Calculated properties

Q: What does HSE06 give for Au1 Ta1 (space group P4/nmm) ((2+2) SL) (remark: doubtful: it includes the strain energy of another functional's geometry)?
A: The enthalpy of formation is -0.08 eV/atom.